{"formula": "BaEr2CuO5", "sg": "Pnma", "xc": "r2SCAN shifted to the HSE06 gap", "remark": "4f levels left out", "absorption threshold for vertical transitions at α = 1 μm⁻¹ [eV]": 3.77, "calculated absorption onset relative to the band gap [eV]": 0.02, "absorption threshold for vertical transitions at α = 10 μm⁻¹ [eV]": 3.82, "coefficient of direct absorption for 589 nm light [per μm]": 0.00, "maximum theoretical PV efficiency for a 0.5-micrometer-thick absorber (direct absorption only) [%]": 0.3}
{"formula": "Li2ZrCl6", "sg": "P-31c", "xc": "r2SCAN+rVV10 shifted to the HSE06 gap", "absorption threshold for vertical transitions at α = 1 μm⁻¹ [eV]": 4.94, "calculated absorption onset relative to the band gap [eV]": 0.11, "absorption threshold for vertical transitions at α = 10 μm⁻¹ [eV]": 5.10, "coefficient of direct absorption for 589 nm light [per μm]": 0.00, "maximum theoretical PV efficiency for a 0.5-micrometer-thick absorber (direct absorption only) [%]": 0.0}
{"formula": "monoclinic KFe3(HAsO4)2(AsO4)2", "sg": "C2/c", "xc": "r2SCAN+U shifted to the HSE06 gap", "absorption threshold for vertical transitions at α = 1 μm⁻¹ [eV]": 4.03, "calculated absorption onset relative to the band gap [eV]": 0.12, "absorption threshold for vertical transitions at α = 10 μm⁻¹ [eV]": 4.52, "coefficient of direct absorption for 589 nm light [per μm]": 0.00, "maximum theoretical PV efficiency for a 0.5-micrometer-thick absorber (direct absorption only) [%]": 0.0}
{"formula": "CsPO2F2", "sg": "Pnma", "xc": "r2SCAN shifted to the HSE06 gap", "absorption threshold for vertical transitions at α = 1 μm⁻¹ [eV]": 7.99, "calculated absorption onset relative to the band gap [eV]": 0.74, "absorption threshold for vertical transitions at α = 10 μm⁻¹ [eV]": 9.25, "coefficient of direct absorption for 589 nm light [per μm]": 0.00, "maximum theoretical PV efficiency for a 0.5-micrometer-thick absorber (direct absorption only) [%]": 0.0}
{"formula": "monoclinic Mn4OF8", "sg": "Cc", "xc": "r2SCAN+U shifted to the HSE06 gap", "absorption threshold for vertical transitions at α = 1 μm⁻¹ [eV]": 2.83, "calculated absorption onset relative to the band gap [eV]": 0.00, "absorption threshold for vertical transitions at α = 10 μm⁻¹ [eV]": 2.84, "coefficient of direct absorption for 589 nm light [per μm]": 0.00, "maximum theoretical PV efficiency for a 0.5-micrometer-thick absorber (direct absorption only) [%]": 6.7}
{"formula": "rhombohedral Ba2La2NiW2O12", "sg": "R-3m", "xc": "r2SCAN+U shifted to the HSE06 gap", "absorption threshold for vertical transitions at α = 1 μm⁻¹ [eV]": 4.22, "calculated absorption onset relative to the band gap [eV]": 0.13, "absorption threshold for vertical transitions at α = 10 μm⁻¹ [eV]": 5.00, "coefficient of direct absorption for 589 nm light [per μm]": 0.00, "maximum theoretical PV efficiency for a 0.5-micrometer-thick absorber (direct absorption only) [%]": 0.0}
{"formula": "orthorhombic ordered Mg0.5Zn0.5O", "sg": "Pna2_1", "xc": "r2SCAN shifted to the HSE06 gap", "absorption threshold for vertical transitions at α = 1 μm⁻¹ [eV]": 3.91, "calculated absorption onset relative to the band gap [eV]": 0.02, "absorption threshold for vertical transitions at α = 10 μm⁻¹ [eV]": 4.52, "coefficient of direct absorption for 589 nm light [per μm]": 0.00, "maximum theoretical PV efficiency for a 0.5-micrometer-thick absorber (direct absorption only) [%]": 0.1}
{"formula": "orthorhombic NiFeO(PO4)", "sg": "Pnma", "xc": "r2SCAN+U shifted to the HSE06 gap", "absorption threshold for vertical transitions at α = 1 μm⁻¹ [eV]": 3.69, "calculated absorption onset relative to the band gap [eV]": 0.15, "absorption threshold for vertical transitions at α = 10 μm⁻¹ [eV]": 3.76, "coefficient of direct absorption for 589 nm light [per μm]": 0.00, "maximum theoretical PV efficiency for a 0.5-micrometer-thick absorber (direct absorption only) [%]": 0.7}
{"formula": "RbCmW2O8", "sg": "C2/c", "xc": "r2SCAN shifted to the HSE06 gap", "absorption threshold for vertical transitions at α = 1 μm⁻¹ [eV]": 5.00, "calculated absorption onset relative to the band gap [eV]": 0.05, "absorption threshold for vertical transitions at α = 10 μm⁻¹ [eV]": 5.25, "coefficient of direct absorption for 589 nm light [per μm]": 0.00, "maximum theoretical PV efficiency for a 0.5-micrometer-thick absorber (direct absorption only) [%]": 0.0}
{"formula": "orthorhombic CaCl2·H2O", "sg": "Pnma", "xc": "r2SCAN+rVV10 shifted to the HSE06 gap", "absorption threshold for vertical transitions at α = 1 μm⁻¹ [eV]": 7.04, "calculated absorption onset relative to the band gap [eV]": 0.29, "absorption threshold for vertical transitions at α = 10 μm⁻¹ [eV]": 7.51, "coefficient of direct absorption for 589 nm light [per μm]": 0.00, "maximum theoretical PV efficiency for a 0.5-micrometer-thick absorber (direct absorption only) [%]": 0.0}
{"formula": "triclinic C14H19N", "sg": "P-1", "xc": "r2SCAN+rVV10 shifted to the HSE06 gap", "absorption threshold for vertical transitions at α = 1 μm⁻¹ [eV]": 4.83, "calculated absorption onset relative to the band gap [eV]": 0.03, "absorption threshold for vertical transitions at α = 10 μm⁻¹ [eV]": 5.84, "coefficient of direct absorption for 589 nm light [per μm]": 0.00, "maximum theoretical PV efficiency for a 0.5-micrometer-thick absorber (direct absorption only) [%]": 0.0}
{"formula": "monoclinic TlPaSiO5", "sg": "C2/c", "xc": "r2SCAN shifted to the HSE06 gap", "absorption threshold for vertical transitions at α = 1 μm⁻¹ [eV]": 4.22, "calculated absorption onset relative to the band gap [eV]": 0.21, "absorption threshold for vertical transitions at α = 10 μm⁻¹ [eV]": 5.24, "coefficient of direct absorption for 589 nm light [per μm]": 0.00, "maximum theoretical PV efficiency for a 0.5-micrometer-thick absorber (direct absorption only) [%]": 0.0}
{"formula": "rhombohedral InCrO3", "sg": "R-3", "xc": "r2SCAN+U shifted to the HSE06 gap", "absorption threshold for vertical transitions at α = 1 μm⁻¹ [eV]": 4.15, "calculated absorption onset relative to the band gap [eV]": 0.66, "absorption threshold for vertical transitions at α = 10 μm⁻¹ [eV]": 4.46, "coefficient of direct absorption for 589 nm light [per μm]": 0.00, "maximum theoretical PV efficiency for a 0.5-micrometer-thick absorber (direct absorption only) [%]": 0.0}
{"formula": "monoclinic Sn3(BF4)F5", "sg": "P2_1/c", "xc": "r2SCAN+rVV10 shifted to the HSE06 gap", "absorption threshold for vertical transitions at α = 1 μm⁻¹ [eV]": 5.47, "calculated absorption onset relative to the band gap [eV]": 0.07, "absorption threshold for vertical transitions at α = 10 μm⁻¹ [eV]": 5.56, "coefficient of direct absorption for 589 nm light [per μm]": 0.00, "maximum theoretical PV efficiency for a 0.5-micrometer-thick absorber (direct absorption only) [%]": 0.0}
{"formula": "monoclinic ordered K0.4Li0.6I", "sg": "C2/m", "xc": "r2SCAN+rVV10 shifted to the HSE06 gap", "absorption threshold for vertical transitions at α = 1 μm⁻¹ [eV]": 5.12, "calculated absorption onset relative to the band gap [eV]": 0.12, "absorption threshold for vertical transitions at α = 10 μm⁻¹ [eV]": 5.88, "coefficient of direct absorption for 589 nm light [per μm]": 0.00, "maximum theoretical PV efficiency for a 0.5-micrometer-thick absorber (direct absorption only) [%]": 0.0}
{"formula": "rhombohedral BiNb3(PO4)6", "sg": "R3", "xc": "r2SCAN shifted to the HSE06 gap", "absorption threshold for vertical transitions at α = 1 μm⁻¹ [eV]": 3.79, "calculated absorption onset relative to the band gap [eV]": 0.04, "absorption threshold for vertical transitions at α = 10 μm⁻¹ [eV]": 4.42, "coefficient of direct absorption for 589 nm light [per μm]": 0.00, "maximum theoretical PV efficiency for a 0.5-micrometer-thick absorber (direct absorption only) [%]": 0.3}
{"formula": "rhombohedral KAg2LaCl6", "sg": "R3", "xc": "r2SCAN+rVV10 shifted to the HSE06 gap", "absorption threshold for vertical transitions at α = 1 μm⁻¹ [eV]": 4.36, "calculated absorption onset relative to the band gap [eV]": 0.41, "absorption threshold for vertical transitions at α = 10 μm⁻¹ [eV]": 5.18, "coefficient of direct absorption for 589 nm light [per μm]": 0.00, "maximum theoretical PV efficiency for a 0.5-micrometer-thick absorber (direct absorption only) [%]": 0.0}
{"formula": "orthorhombic SrPb2SnCl8", "sg": "Pmmm", "xc": "r2SCAN shifted to the HSE06 gap with spin–orbit coupling", "absorption threshold for vertical transitions at α = 1 μm⁻¹ [eV]": 4.21, "calculated absorption onset relative to the band gap [eV]": 0.78, "absorption threshold for vertical transitions at α = 10 μm⁻¹ [eV]": 4.56, "coefficient of direct absorption for 589 nm light [per μm]": 0.00, "maximum theoretical PV efficiency for a 0.5-micrometer-thick absorber (direct absorption only) [%]": 0.1}
{"formula": "monoclinic CsHgBr2F", "sg": "P2_1/m", "xc": "r2SCAN+rVV10 shifted to the HSE06 gap", "absorption threshold for vertical transitions at α = 1 μm⁻¹ [eV]": 3.29, "calculated absorption onset relative to the band gap [eV]": 0.08, "absorption threshold for vertical transitions at α = 10 μm⁻¹ [eV]": 3.94, "coefficient of direct absorption for 589 nm light [per μm]": 0.00, "maximum theoretical PV efficiency for a 0.5-micrometer-thick absorber (direct absorption only) [%]": 2.2}
{"formula": "Sr3Ga2HfO8", "sg": "P-3m1", "xc": "r2SCAN shifted to the HSE06 gap", "absorption threshold for vertical transitions at α = 1 μm⁻¹ [eV]": 5.19, "calculated absorption onset relative to the band gap [eV]": 0.06, "absorption threshold for vertical transitions at α = 10 μm⁻¹ [eV]": 6.18, "coefficient of direct absorption for 589 nm light [per μm]": 0.00, "maximum theoretical PV efficiency for a 0.5-micrometer-thick absorber (direct absorption only) [%]": 0.0}
{"formula": "orthorhombic Cs3ClF6", "sg": "Immm", "xc": "r2SCAN shifted to the HSE06 gap", "absorption threshold for vertical transitions at α = 1 μm⁻¹ [eV]": 4.41, "calculated absorption onset relative to the band gap [eV]": 0.18, "absorption threshold for vertical transitions at α = 10 μm⁻¹ [eV]": 6.62, "coefficient of direct absorption for 589 nm light [per μm]": 0.00, "maximum theoretical PV efficiency for a 0.5-micrometer-thick absorber (direct absorption only) [%]": 0.0}
{"formula": "monoclinic C4H12F6N2Si", "sg": "C2/c", "xc": "r2SCAN+rVV10 shifted to the HSE06 gap", "absorption threshold for vertical transitions at α = 1 μm⁻¹ [eV]": 9.66, "calculated absorption onset relative to the band gap [eV]": 0.41, "absorption threshold for vertical transitions at α = 10 μm⁻¹ [eV]": 10.15, "coefficient of direct absorption for 589 nm light [per μm]": 0.00, "maximum theoretical PV efficiency for a 0.5-micrometer-thick absorber (direct absorption only) [%]": 0.0}
{"formula": "NaCr(SeO4)2", "sg": "C2/m", "xc": "r2SCAN shifted to the HSE06 gap", "absorption threshold for vertical transitions at α = 1 μm⁻¹ [eV]": 4.95, "calculated absorption onset relative to the band gap [eV]": 0.36, "absorption threshold for vertical transitions at α = 10 μm⁻¹ [eV]": 6.08, "coefficient of direct absorption for 589 nm light [per μm]": 0.00, "maximum theoretical PV efficiency for a 0.5-micrometer-thick absorber (direct absorption only) [%]": 0.0}
{"formula": "triclinic C4H9NOS2", "sg": "P-1", "xc": "r2SCAN+rVV10 shifted to the HSE06 gap", "absorption threshold for vertical transitions at α = 1 μm⁻¹ [eV]": 5.74, "calculated absorption onset relative to the band gap [eV]": 0.07, "absorption threshold for vertical transitions at α = 10 μm⁻¹ [eV]": 6.16, "coefficient of direct absorption for 589 nm light [per μm]": 0.00, "maximum theoretical PV efficiency for a 0.5-micrometer-thick absorber (direct absorption only) [%]": 0.0}
{"formula": "monoclinic Cs2SrCd2S4", "sg": "C2/m", "xc": "r2SCAN+rVV10 shifted to the HSE06 gap", "absorption threshold for vertical transitions at α = 1 μm⁻¹ [eV]": 3.05, "calculated absorption onset relative to the band gap [eV]": 0.09, "absorption threshold for vertical transitions at α = 10 μm⁻¹ [eV]": 4.23, "coefficient of direct absorption for 589 nm light [per μm]": 0.00, "maximum theoretical PV efficiency for a 0.5-micrometer-thick absorber (direct absorption only) [%]": 3.9}
{"formula": "C14H10O4Sn", "sg": "P-1", "xc": "r2SCAN+rVV10 shifted to the HSE06 gap", "absorption threshold for vertical transitions at α = 1 μm⁻¹ [eV]": 3.03, "calculated absorption onset relative to the band gap [eV]": 0.02, "absorption threshold for vertical transitions at α = 10 μm⁻¹ [eV]": 3.20, "coefficient of direct absorption for 589 nm light [per μm]": 0.00, "maximum theoretical PV efficiency for a 0.5-micrometer-thick absorber (direct absorption only) [%]": 4.1}
{"formula": "tetragonal RbKMnF4", "sg": "I4mm", "xc": "r2SCAN+U shifted to the HSE06 gap", "absorption threshold for vertical transitions at α = 1 μm⁻¹ [eV]": 6.60, "calculated absorption onset relative to the band gap [eV]": 1.70, "absorption threshold for vertical transitions at α = 10 μm⁻¹ [eV]": 7.62, "coefficient of direct absorption for 589 nm light [per μm]": 0.00, "maximum theoretical PV efficiency for a 0.5-micrometer-thick absorber (direct absorption only) [%]": 0.0}
{"formula": "monoclinic C16H12O2", "sg": "P2_1", "xc": "r2SCAN+rVV10 shifted to the HSE06 gap", "absorption threshold for vertical transitions at α = 1 μm⁻¹ [eV]": 3.40, "calculated absorption onset relative to the band gap [eV]": 0.04, "absorption threshold for vertical transitions at α = 10 μm⁻¹ [eV]": 4.56, "coefficient of direct absorption for 589 nm light [per μm]": 0.00, "maximum theoretical PV efficiency for a 0.5-micrometer-thick absorber (direct absorption only) [%]": 0.9}
{"formula": "C20H36Sn2", "sg": "P-1", "xc": "r2SCAN+rVV10 shifted to the HSE06 gap", "absorption threshold for vertical transitions at α = 1 μm⁻¹ [eV]": 3.49, "calculated absorption onset relative to the band gap [eV]": 0.25, "absorption threshold for vertical transitions at α = 10 μm⁻¹ [eV]": 3.56, "coefficient of direct absorption for 589 nm light [per μm]": 0.00, "maximum theoretical PV efficiency for a 0.5-micrometer-thick absorber (direct absorption only) [%]": 1.2}
{"formula": "rhombohedral barium hexafluorozirconate", "sg": "R-3", "xc": "r2SCAN shifted to the HSE06 gap", "absorption threshold for vertical transitions at α = 1 μm⁻¹ [eV]": 9.12, "calculated absorption onset relative to the band gap [eV]": 0.16, "absorption threshold for vertical transitions at α = 10 μm⁻¹ [eV]": 9.17, "coefficient of direct absorption for 589 nm light [per μm]": 0.00, "maximum theoretical PV efficiency for a 0.5-micrometer-thick absorber (direct absorption only) [%]": 0.0}
{"formula": "K2Al2H2O3", "sg": "C2/m", "xc": "r2SCAN shifted to the HSE06 gap", "absorption threshold for vertical transitions at α = 1 μm⁻¹ [eV]": 6.62, "calculated absorption onset relative to the band gap [eV]": 0.41, "absorption threshold for vertical transitions at α = 10 μm⁻¹ [eV]": 7.01, "coefficient of direct absorption for 589 nm light [per μm]": 0.00, "maximum theoretical PV efficiency for a 0.5-micrometer-thick absorber (direct absorption only) [%]": 0.0}
{"formula": "rhombohedral Mg3WO6", "sg": "R-3", "xc": "r2SCAN shifted to the HSE06 gap", "absorption threshold for vertical transitions at α = 1 μm⁻¹ [eV]": 4.92, "calculated absorption onset relative to the band gap [eV]": 0.09, "absorption threshold for vertical transitions at α = 10 μm⁻¹ [eV]": 5.11, "coefficient of direct absorption for 589 nm light [per μm]": 0.00, "maximum theoretical PV efficiency for a 0.5-micrometer-thick absorber (direct absorption only) [%]": 0.0}